Simulation summary

## Bi2InSbTe6 (space group Cm), atomically thin sheet, 2 layers
PBE+D3 results
remark: doubtful
electron affinity: 4.46 eV